Computed values

Compound, Symmetry, Case, Functional, Remark, ²⁷Al nuclear quadrupole coupling constant (NQCC) [MHz], ∫(ρ↑ − ρ↓) dV over the atom's Voronoi cell [electrons]
sapphire (aluminum oxide), -, "O–Cl defect pair (O(i)–Cl(O)), charge 0, spin 1/2, about C1 symmetry, nucleus: Al with 7 O at 1.86 to 2.17 Å, 1.86 Å from the atom with the most spin", r²SCAN on HSE06 geometries, this charge is never the stable one, 1.39, -0.007
HZO, Pc, "Ta–Al defect pair (Ta(Hf)–Al(Zr)), polar orthorhombic phase, Hf and Zr in alternate (001) planes, charge -1, spin 1/2, about C1 symmetry, nucleus: Al with 5 O at 1.82 to 2.06 Å, part of the defect, 3.86 Å from the atom with the most spin", PBEsol on HSE06 geometries, -, 6.69, 0.000
wurtzite aluminum nitride, P6_3mc, "H–Hf defect pair (H(i)–Hf(Al)), charge -1, spin 1/2, about C1 symmetry, nucleus: Al with 4 N at 1.87 to 1.90 Å, 5.25 Å from the atom with the most spin", r²SCAN on HSE06 geometries, -, 2.23, 0.009
cubic yttria, Ia-3, "vacancy–Al defect pair (V(O)–Al(Y)), charge -1, spin 1/2, on the Y site with 6 O at a mean 2.28 Å, about C1 symmetry, nucleus: Al with 2 O at 1.80 to 1.81 Å, part of the defect, 3.31 Å from the atom with the most spin", PBEsol on HSE06 geometries, -, 19.7, 0.120
α-quartz silicon dioxide, -, "Li–Al defect pair (Li(i)–Al(Si)), charge +1, spin 1/2, about C1 symmetry, nucleus: Al with 4 O at 1.67 to 1.82 Å and 1 Li at 2.58 Å, part of the defect, 1.82 Å from the atom with the most spin", PBEsol on HSE06 geometries, "HSE06, which gave the structure, may spread the hole too far", -11.0, -0.005